Simulation summary

Task: estimate the r2SCAN result for an extra Sn atom in hydrogenated amorphous silicon carbonitride (SiCN:H) with 39% H (charge 0, mean over cells) (remark: the glass is a bond-switching model).
Answer: Bader charge of Sn in the initial state of the migration 0.79 e, M_tot at the migration IS 0 μB, distance from Sn to its nearest atom at the start of migration 2.09 Å and host strain energy at the start of the migration path 3.67 eV

Task: estimate the r²SCAN on r²SCAN+rVV10 geometries result for a surface Sn atom (bonded to 5 O; 1.6 Å below the surface's top heavy atom; one of 6 alike) of bare rutile SnO2(110).
Answer: ground-state Bader charge of Sn 2.48 e

Q: What does r2SCAN give for Sn on Al's site at the I2 stacking fault on (0001) in AlN (P63mc) (charge +1)?
A: The QTAIM charge of Sn in the site adjacent to the fault plane is 2.00 e, the nearest-neighbour distance of Sn at the site closest to the fault plane is 2.036 Å, the QTAIM charge of Sn at a site remote from the fault is 2.06 e and the Sn nearest-neighbour distance far from the fault plane is 2.029 Å.

Q: What does r2SCAN give for the (Sn_Hf–v_O) defect complex in monoclinic hafnium oxide (charge +2, on the O site with 3 Hf at 2.04 to 2.14 Å, atom: Sn with 6 O at 2.02 to 2.15 Å, part of the defect)?
A: The ground-state Bader charge of Sn is 2.50 e.

Task: estimate the r²SCAN on r²SCAN+rVV10 geometries result for a Sn atom (in C6H18N3Sn; bonded to 3 N, and to N of the surface) of the adsorbed product of the step N-H* + Sn(NMe2)4 → N-Sn(NMe2)3* + HNMe2 on β-Si3N4(0001) with 6.0 NH2 and 6.0 NH per nm² (coverage 0.67 per nm²) (remark: the product may have lower forms).
Answer: ground-state Bader charge of Sn 2.10 e, QTAIM charge of Sn in the presence of the core hole, including the hole's charge 2.32 e and gain in QTAIM electron population of the adsorbate due to the core hole (exaggerates the charge transfer) 0.26

Task: estimate the r2SCAN result for the (Sn_Zn–v_O) defect complex in wurtzite zinc oxide (charge +2, atom: Sn with 3 O at 2.06 to 2.07 Å, part of the defect).
Answer: ground-state Bader charge of Sn 1.38 e

Q: What does r²SCAN (VASP) give for tin replacing indium at the intrinsic stacking fault on the (111) plane in indium antimonide (F-43m, No. 216) (charge state +1)?
A: The QTAIM charge of Sn in the site adjacent to the fault plane is 0.4 e, the d_min(Sn–Sb) at the site closest to the fault plane is 2.851 Å, the Sn off-site displacement (site nearest the fault plane) is 0.00 Å, the QTAIM charge of Sn at a site remote from the fault is 0.4 e, the minimum Sn–Sb distance far from the fault plane is 2.852 Å and the off-center displacement of Sn far from the fault is 0.00 Å.

Task: estimate the r²SCAN+rVV10 result for one Sn atom on free-standing monolayer 1H-WS2 with a vacancy of one W and three of its S neighbours (cut from the upper face) (where it lands from below).
Answer: q_Bader(Sn) 0.68 e, Hirshfeld magnetic moment of Sn 0.00 μB, N↑ − N↓ 0 μB, closest Sn–S distance 2.70 Å and closest Sn–W distance 3.19 Å

Task: estimate the r2SCAN result for an Sn atom inserted into amorphous Ru50Ta50 (relaxed from the largest voids, site-averaged) (remark: a learned potential made the glass).
Answer: Bader effective charge of Sn at the easiest hop's saddle, positive for electron loss -0.03 e, atoms-in-molecules (AIM) volume of Sn at the saddle of the easiest diffusion jump 18.8 Å3, local magnetic moment of Sn at the transition state of the lowest-barrier jump 0.0 μB and NN distance of Sn (saddle point, lowest-barrier hop) 2.57 Å

Task: estimate the r2SCAN result for an Sn atom inserted into amorphous TaN (relaxed from the largest voids, site-averaged) (remark: a learned potential made the glass).
Answer: Bader effective charge of Sn at the easiest hop's saddle, positive for electron loss 0.09 e, atoms-in-molecules (AIM) volume of Sn at the saddle of the easiest diffusion jump 21.1 Å3, local magnetic moment of Sn at the transition state of the lowest-barrier jump 0.0 μB and NN distance of Sn (saddle point, lowest-barrier hop) 2.23 Å

Task: estimate the r2SCAN result for Sn substituting for Ru at the (111) coherent twin boundary in ruthenium (Fm-3m, No. 225).
Answer: QTAIM charge of Sn in the site adjacent to the fault plane 0.61 e, nearest-neighbour distance of Sn at the site closest to the fault plane 2.72 Å, QTAIM charge of Sn at a site remote from the fault 0.56 e, Sn nearest-neighbour distance far from the fault plane 2.764 Å and relaxation volume far from the fault 6.6 Å3

Task: estimate the r2SCAN result for the (N_O–Sn_In) defect complex in bixbyite indium oxide (charge 0, on the In site with 6 O at 2.18 Å, atom: Sn with 1 N at 2.07 Å and 5 O at 2.12 to 2.13 Å, part of the defect).
Answer: ground-state Bader charge of Sn 2.40 e

Task: estimate the r2SCAN result for an Sn atom occupying an Ta site in amorphous Ta75Si25 (sample mean, one value per site) (remark: a learned potential made the glass).
Answer: q_Bader(Sn) -0.46 e, volume of the Bader basin of Sn 19.9 Å3, μ(Sn) 0.0 μB and first-neighbour distance of the Sn atom 2.60 Å

Task: estimate the r²SCAN (VASP) result for Sn on As's site at the coherent twin boundary on (111) in GaAs (F-43m) (a rotation twin, charge -1).
Answer: QTAIM charge of Sn in the site adjacent to the fault plane -0.1 e, d_min(Sn–Ga) at the site closest to the fault plane 2.532 Å, Sn off-site displacement (site nearest the fault plane) 0.01 Å, QTAIM charge of Sn at a site remote from the fault -0.1 e, minimum Sn–Ga distance far from the fault plane 2.530 Å and off-center displacement of Sn far from the fault 0.00 Å

Q: What does r²SCAN on r²SCAN+rVV10 geometries give for a Sn atom (bonded to 4 I) of gaseous tin tetraiodide (SnI4) (single molecule in vacuum)?
A: The ground-state Bader charge of Sn is 1.27 e and the QTAIM charge of Sn in the presence of the core hole, including the hole's charge is 1.16 e.

Q: What does r²SCAN+rVV10 give for one tin atom on an unsupported, defect-free monolayer of GaS (at the site where it adsorbs)?
A: The q_Bader(Sn) is 0.15 e, the Hirshfeld magnetic moment of Sn is 1.53 μB, the N↑ − N↓ is 2 μB and the closest Sn–S distance is 2.63 Å.

Q: What does r2SCAN give for Sn on Si's site at the stacking fault on (001) in TiSi2 (Fddd) (with a shift of 1/4[110], axes b < a < c)?
A: The QTAIM charge of Sn in the site adjacent to the fault plane is -0.28 e, the nearest-neighbour distance of Sn at the site closest to the fault plane is 2.665 Å, the QTAIM charge of Sn at a site remote from the fault is -0.28 e, the Sn nearest-neighbour distance far from the fault plane is 2.645 Å and the relaxation volume far from the fault is 10.2 Å3.

Q: What does r²SCAN on r²SCAN+rVV10 geometries give for a Sn atom (bonded to 3 Cl, and to Ru of the surface) of intact adsorbed SnCl4 on bare RuAl(110) (coverage 1.00 per nm²) (remark: partly dissociated, with a bond stretched by over 18%; at best metastable, as a reacted form is lower)?
A: The ground-state Bader charge of Sn is 1.31 e, the QTAIM charge of Sn in the presence of the core hole, including the hole's charge is 1.31 e and the gain in QTAIM electron population of the adsorbate due to the core hole (exaggerates the charge transfer) is 0.89.

Task: estimate the r2SCAN result for an extra Sn atom in fluorosilicate glass (SiOF) with 7% F (charge +1, mean over cells) (remark: the glass is a bond-switching model).
Answer: Bader charge of Sn in the initial state of the migration 0.89 e, M_tot at the migration IS 1 μB, distance from Sn to its nearest atom at the start of migration 2.48 Å and host strain energy at the start of the migration path 0.42 eV

Q: What does r²SCAN on r²SCAN+rVV10 geometries give for a Sn atom (in C6H20N3Sn, which has no bond to the surface; bonded to 3 N) of reacted Sn(NMe2)4 (split into C6H20N3Sn (with H2 from the slab, with no bond to the surface) and C2H7N (with H from the slab, with no bond to the surface)) on O-terminated TiN(111) (1 ML of O on the sites of the next N layer, with H on one third of the O atoms) (adsorbed at an areal density of 1.08/nm²) (remark: an idealized termination; other products may be lower)?
A: The ground-state Bader charge of Sn is 1.26 e.

Q: What does r²SCAN+rVV10 give for a single Sn atom on free-standing 1H-MoS2 monolayer with a double O_S substitution at one S column (at the site where it adsorbs)?
A: The q_Bader(Sn) is 0.59 e, the Hirshfeld magnetic moment of Sn is 1.05 μB, the N↑ − N↓ is 2 μB and the closest Sn–O distance is 2.16 Å.

Task: estimate the r2SCAN result for the (v_O–v_O) defect complex in α-tin monoxide (charge state +2) (remark: the vacancy's electrons may be shared out unevenly).
Answer: average net Bader charge of 2 tin atoms at a distance of 1.7 Å from the defect centre 0.69 e, average net Bader charge of 4 oxygen atoms at a distance of 2.9 Å from the defect centre -1.31 e, average net Bader charge of 2 tin atoms at a distance of 3.3 Å from the defect centre 1.24 e, average net Bader charge of 2 tin atoms at a distance of 3.4 Å from the defect centre 1.25 e, Bader charge on a single O atom at 3.7 Å from the defect centre -1.32 e and Bader charge on a single O atom at 3.8 Å from the defect centre -1.31 e

Task: estimate the r²SCAN (VASP) result for tin replacing phosphorus at the intrinsic stacking fault on the (111) plane in gallium phosphide (F-43m, No. 216) (charge state -1).
Answer: QTAIM charge of Sn in the site adjacent to the fault plane -0.1 e, d_min(Sn–Ga) at the site closest to the fault plane 2.506 Å, Sn off-site displacement (site nearest the fault plane) 0.02 Å, QTAIM charge of Sn at a site remote from the fault -0.1 e, minimum Sn–Ga distance far from the fault plane 2.499 Å and off-center displacement of Sn far from the fault 0.00 Å

Q: What does r²SCAN on r²SCAN+rVV10 geometries give for a Sn atom (in C4H12N2Sn; bonded to 2 N, and to 4 W of the surface) of reacted Sn(NMe2)4 (split into C4H12N2Sn (on W) and 2 × C2H6N (on W)) on pristine W(110) (adsorbed at an areal density of 0.88/nm²) (remark: other products may be lower)?
A: The ground-state Bader charge of Sn is 0.80 e, the QTAIM charge of Sn in the presence of the core hole, including the hole's charge is 0.70 e and the gain in QTAIM electron population of the adsorbate due to the core hole (exaggerates the charge transfer) is 1.04.

Task: estimate the r2SCAN result for an Sn atom inserted into amorphous AlN (charge state +1, averaged over cells) (remark: a learned potential made the glass).
Answer: Bader charge of Sn in the initial state of the migration 0.44 e, M_tot at the migration IS 1 μB, distance from Sn to its nearest atom at the start of migration 2.12 Å and host strain energy at the start of the migration path 3.09 eV

Task: estimate the r2SCAN result for the (Sn_Ga–Zn_Ga) defect complex in IGZO (P2/m, No. 10) (Ga and Zn ordered in rows, charge 0, atom: Sn with 5 O at 1.96 to 2.07 Å, part of the defect).
Answer: ground-state Bader charge of Sn 2.45 e

Q: What does r²SCAN on r²SCAN+rVV10 geometries give for a Sn atom (in C4H14N3Sn; bonded to 3 N, and to O of the surface) of the adsorbed product of the step O-Sn(NMe2)3* + NH3 → O-Sn(NH2)(NMe2)2* + HNMe2 (earlier: Sn(NMe2)4 binds at O-H and loses NMe2 as HNMe2) on OH-terminated α-cristobalite SiO2(101) bearing 4.9 single Si–OH groups per square nanometer (adsorbed at an areal density of 0.61/nm²) (remark: the product may have lower forms)?
A: The ground-state Bader charge of Sn is 2.17 e, the QTAIM charge of Sn in the presence of the core hole, including the hole's charge is 2.41 e and the gain in QTAIM electron population of the adsorbate due to the core hole (exaggerates the charge transfer) is 0.17.

Q: What does r²SCAN (VASP) give for Sn on P's site at the coherent twin boundary on (111) in InP (F-43m) (a rotation twin, charge -1)?
A: The QTAIM charge of Sn in the site adjacent to the fault plane is -0.3 e, the d_min(Sn–In) at the site closest to the fault plane is 2.694 Å, the Sn off-site displacement (site nearest the fault plane) is 0.00 Å, the QTAIM charge of Sn at a site remote from the fault is -0.3 e, the minimum Sn–In distance far from the fault plane is 2.694 Å and the off-center displacement of Sn far from the fault is 0.00 Å.

Q: What does r²SCAN+rVV10 give for one Sn atom on free-standing graphene with a single C vacancy whose 3 rim atoms are replaced by N (where it lands)?
A: The q_Bader(Sn) is 1.28 e, the Hirshfeld magnetic moment of Sn is 0.00 μB, the N↑ − N↓ is 0 μB and the closest Sn–N distance is 2.13 Å.

Q: What does r²SCAN+rVV10 give for isolated Sn atom on a suspended pristine 1T-HfS2 monolayer (at the site where it adsorbs)?
A: The q_Bader(Sn) is 1.11 e, the closest Sn–S distance is 2.60 Å and the closest Sn–Hf distance is 3.40 Å.

Q: What does r²SCAN+rVV10 give for one Sn atom on a substrate-free 1H-MoSe2 single layer with an isolated Se vacancy in the upper atomic plane of Se (adatom arriving from the upper side, at its relaxed position)?
A: The q_Bader(Sn) is 0.39 e, the Hirshfeld magnetic moment of Sn is 0.23 μB, the N↑ − N↓ is 2 μB and the closest Sn–Mo distance is 2.97 Å.

Task: estimate the r2SCAN result for an Sn atom inserted into amorphous Ta50N32O18 (relaxed from the largest voids, site-averaged) (remark: a learned potential made the glass).
Answer: Bader effective charge of Sn at the easiest hop's saddle, positive for electron loss 0.63 e, atoms-in-molecules (AIM) volume of Sn at the saddle of the easiest diffusion jump 20.8 Å3, local magnetic moment of Sn at the transition state of the lowest-barrier jump 0.0 μB and NN distance of Sn (saddle point, lowest-barrier hop) 2.33 Å